First-principles data

## SnO2 (P42/mnm) with H on 1.56% of the O sites (8.6×10²⁰ cm⁻³), periodic array of neutral dopants, at the undoped r2SCAN lattice, no spin-orbit coupling
LAK on r²SCAN geometries results
remark: not checked against measurements
number of conduction electrons per impurity atom: 1

## R3m InGaZnO4 with Hf substituted for 6.25% of the Ga atoms (7.7×10²⁰ cm⁻³), gallium and zinc occupying different crystal layers, neutral dopant superlattice, r2SCAN cell parameters of the undoped host, SOC excluded
TASK on r²SCAN geometries results
remark: not checked against measurements
number of conduction electrons per impurity atom: 1

## Bi-substituted SiGe (F-43m, Ge-site dopant fraction 6.25%, dopant concentration 1.5×10²¹ cm⁻³), long-range-ordered alloy, regularly spaced neutral dopants, constrained to the pristine r2SCAN cell, no SO coupling
HSE06 on r²SCAN geometries results
remark: not checked against measurements
number of conduction electrons per impurity atom: 1
computed host Eg without dopants: 1.091 eV

## GaN (space group P63mc) doped with 1.2×10²¹ cm⁻³ Ge (2.78% of the Ga sublattice), periodically doped with neutral impurities, r2SCAN cell parameters from before doping, excluding SOC
r2SCAN results
remark: not checked against measurements
number of conduction electrons per impurity atom: 1

## R3m InGaZnO4 with Ge substituted for 6.25% of the Ga atoms (7.7×10²⁰ cm⁻³), gallium and zinc occupying different crystal layers, neutral dopant superlattice, r2SCAN cell parameters of the undoped host, SOC excluded
LAK on r²SCAN geometries results
remark: not checked against measurements
number of conduction electrons per impurity atom: 1

## 3C-SiC (F-43m) with P on 1.56% of the C sites (7.6×10²⁰ cm⁻³), periodic array of neutral dopants, at the undoped r2SCAN lattice, no spin-orbit coupling
TASK on r²SCAN geometries results
remark: not checked against measurements
number of conduction electrons per impurity atom: 1

## monoclinic Ga2O3 (β phase, C2/m) with a substitutional Ta density of 6.3×10²⁰/cm³ (1.67% of the Ga lattice sites), dopants: neutral and periodic, site neighbors: 6 O, lattice: undoped r2SCAN, SOC: off
TASK on r²SCAN geometries results
remark: not checked against measurements; one dopant per cell can't show mixed charge states
number of conduction electrons per impurity atom: 1

## β-Ga2O3 (C2/m) with W on 4.17% of the Ga sites (1.6×10²¹ cm⁻³), periodic array of neutral dopants, site beside 6 O, at the undoped r2SCAN lattice, site symmetry m, no spin-orbit coupling
LAK on r²SCAN geometries results
remark: not checked against measurements; one dopant per cell can't show mixed charge states; dopant states pin the Fermi level, so the carrier count is an estimate
number of conduction electrons per impurity atom: 0.05

## ZnO (P63mc) with La on 2.78% of the Zn sites (1.2×10²¹ cm⁻³), periodic array of neutral dopants, at the undoped r2SCAN lattice, no spin-orbit coupling
LAK on r²SCAN geometries results
remark: not checked against measurements
number of conduction electrons per impurity atom: 1

## crystalline Si3Ge (P-4m2) with 7.5×10²⁰ cm⁻³ of As impurities at 6.25% Ge-site occupancy, long-range-ordered alloy, regularly spaced neutral dopants, constrained to the pristine r2SCAN cell, no SO coupling
TASK on r²SCAN geometries results
remark: not checked against measurements
number of conduction electrons per impurity atom: 1

## zinc-blende SiC (3C, F-43m) with 6.25% N substitution on the C sublattice (3.0×10²¹ dopants/cm³), periodically doped with neutral impurities, r2SCAN cell parameters from before doping, excluding SOC
TASK on r²SCAN geometries results
remark: not checked against measurements
number of conduction electrons per impurity atom: 1

## bismuth-doped SiGe (F-43m) with a dopant concentration of 8.7×10²⁰ atoms/cm³ (3.7% of the silicon replaced), long-range-ordered alloy, regularly spaced neutral dopants, constrained to the pristine r2SCAN cell, no SO coupling
HSE06 on r²SCAN geometries results
remark: not checked against measurements
number of conduction electrons per impurity atom: 1
computed host Eg without dopants: 1.100 eV

## 3C-SiC (F-43m) with As on 0.926% of the Si sites (4.5×10²⁰ cm⁻³), periodic array of neutral dopants, at the undoped r2SCAN lattice, no spin-orbit coupling
TASK on r²SCAN geometries results
remark: not checked against measurements
number of conduction electrons per impurity atom: 1

## R3m InGaZnO4 with 11.1% of the Ga atoms replaced by W (1.4×10²¹ cm⁻³), periodically doped crystal, Ga and Zn segregated by layer, neutral dopants in a Cs configuration, cell held at the pristine r2SCAN size and shape, no spin-orbit interaction
LAK on r²SCAN geometries results
remark: not checked against measurements; another form is close in energy, and other methods may prefer it; one dopant per cell can't show mixed charge states
number of conduction electrons per impurity atom: 1

## Bi-doped Si (Fd-3m, 3.12 at.% substitutional Bi, 1.5×10²¹ cm⁻³), periodically doped with neutral impurities, r2SCAN cell parameters from before doping, excluding SOC
TASK on r²SCAN geometries results
remark: not checked against measurements
number of conduction electrons per impurity atom: 1

## SnO2 (P42/mnm) with Br on 3.12% of the O sites (1.7×10²¹ cm⁻³), periodic array of neutral dopants, at the undoped r2SCAN lattice, site symmetry m, no spin-orbit coupling
r2SCAN results
remark: not checked against measurements; another form is close in energy, and other methods may prefer it
number of conduction electrons per impurity atom: 1

## Si-doped In2O3 (Ia-3, 6.25% of In sites substituted, 1.9×10²¹ cm⁻³), uncharged dopants in a regular array, each next to 6 oxygen atoms, r2SCAN lattice as before doping, point symmetry -3 at the dopant, SOC ignored
r2SCAN results
remark: not checked against measurements; another form is close in energy, and other methods may prefer it
number of conduction electrons per impurity atom: 1

## β-phase Ga2O3 (C2/m) at a doping level of 1.6×10²¹ cm⁻³ (Br substituting for 2.78% of the O atoms), periodic array of neutral dopants, site beside 3 Ga (1 of them tetrahedral), at the undoped r2SCAN lattice, no spin-orbit coupling
LAK on r²SCAN geometries results
remark: not checked against measurements; forms that distort the whole host were lower
number of conduction electrons per impurity atom: 1

## 2H-WS2:Cl (P63/mmc, [Cl] = 7.7×10²⁰ cm⁻³, 2.08% of S sites), layered bulk, neutral dopants in a periodic supercell, undoped r2SCAN+rVV10 lattice parameters, without SOC
r²SCAN on r²SCAN+rVV10 geometries results
remark: not checked against measurements; one dopant per cell can't show mixed charge states
number of conduction electrons per impurity atom: 1

## In2O3 (Ia-3) with Hf on 6.25% of the In sites (1.9×10²¹ cm⁻³), periodic array of neutral dopants, site beside 6 O, at the undoped r2SCAN lattice, site symmetry 2, no spin-orbit coupling
r2SCAN results
remark: not checked against measurements; another form is close in energy, and other methods may prefer it
number of conduction electrons per impurity atom: 1

## ZnO (space group P63mc) doped with 2.6×10²¹ cm⁻³ Nb (6.25% of the Zn sublattice), periodically doped with neutral impurities, r2SCAN cell parameters from before doping, excluding SOC
LAK on r²SCAN geometries results
remark: not checked against measurements; one dopant per cell can't show mixed charge states
number of conduction electrons per impurity atom: 1

## tellurium-doped InP (F-43m) with a dopant concentration of 7.3×10²⁰ atoms/cm³ (3.7% of the phosphorus replaced), periodic impurity array (q = 0), undoped r2SCAN+rVV10 latt. params., w/o SOC
TASK on r²SCAN geometries results
remark: not checked against measurements
number of conduction electrons per impurity atom: 1

## R3m InGaZnO4 with 25% of the In atoms replaced by Zr (3.1×10²¹ cm⁻³), gallium and zinc occupying different crystal layers, neutral dopant superlattice, r2SCAN cell parameters of the undoped host, SOC excluded
HSE06 on r²SCAN geometries results
remark: not checked against measurements
number of conduction electrons per impurity atom: 1
computed host Eg without dopants: 2.996 eV

## bismuth-doped SiGe (F-43m) with a dopant concentration of 2.2×10²⁰ atoms/cm³ (0.926% of the silicon replaced), long-range-ordered alloy, regularly spaced neutral dopants, constrained to the pristine r2SCAN cell, no SO coupling
TASK on r²SCAN geometries results
remark: not checked against measurements
number of conduction electrons per impurity atom: 1

## R3m InGaZnO4 with Ge substituted for 6.25% of the Zn atoms (7.7×10²⁰ cm⁻³), gallium and zinc occupying different crystal layers, neutral dopant superlattice, r2SCAN cell parameters of the undoped host, SOC excluded
TASK on r²SCAN geometries results
remark: not checked against measurements
number of conduction electrons per impurity atom: 2

## R3m InGaZnO4 with Ti substituted for 6.25% of the In atoms (7.7×10²⁰ cm⁻³), gallium and zinc occupying different crystal layers, neutral dopant superlattice, r2SCAN cell parameters of the undoped host, SOC excluded
LAK on r²SCAN geometries results
remark: not checked against measurements; one dopant per cell can't show mixed charge states; dopant states pin the Fermi level, so the carrier count is an estimate
number of conduction electrons per impurity atom: 0.87

## zinc-blende SiC (3C, F-43m) with 3.7% Bi substitution on the Si sublattice (1.8×10²¹ dopants/cm³), periodically doped with neutral impurities, r2SCAN cell parameters from before doping, excluding SOC
LAK on r²SCAN geometries results
remark: not checked against measurements
number of conduction electrons per impurity atom: 1

## β-phase Ga2O3 (C2/m) at a doping level of 3.2×10²¹ cm⁻³ (Ce substituting for 8.33% of the Ga atoms), dopants: neutral and periodic, site neighbors: 6 O, lattice: undoped r2SCAN, SOC: off
LAK on r²SCAN geometries results
remark: not checked against measurements; one dopant per cell can't show mixed charge states; dopant states pin the Fermi level, so the carrier count is an estimate
number of conduction electrons per impurity atom: 0.08

## R3m InGaZnO4 with 11.1% of the Zn atoms replaced by W (1.4×10²¹ cm⁻³), periodically doped crystal, Ga and Zn segregated by layer, neutral dopants in a Cs configuration, cell held at the pristine r2SCAN size and shape, no spin-orbit interaction
TASK on r²SCAN geometries results
remark: not checked against measurements; one dopant per cell can't show mixed charge states
number of conduction electrons per impurity atom: 2

## tellurium-doped InAs (F-43m) with a dopant concentration of 6.6×10²⁰ atoms/cm³ (3.7% of the arsenic replaced), periodic impurity array (q = 0), undoped r2SCAN+rVV10 latt. params., w/o SOC
HSE06 on r²SCAN geometries results
remark: not checked against measurements
number of conduction electrons per impurity atom: 1
computed host Eg without dopants: 0.394 eV

## Ge (Fd-3m) with Sb on 3.12% of the Ge sites (1.4×10²¹ cm⁻³), periodic array of neutral dopants, at the undoped r2SCAN lattice, no spin-orbit coupling, conduction band edge taken at L
TASK on r²SCAN geometries results
remark: not checked against measurements
number of conduction electrons per impurity atom: 1

## P42/mnm phase of SnO2 in which fluorine substitutes for 1.04% of the oxygen atoms (5.7×10²⁰ dopants per cm³), periodically doped with neutral impurities, r2SCAN cell parameters from before doping, excluding SOC
LAK on r²SCAN geometries results
remark: not checked against measurements
number of conduction electrons per impurity atom: 1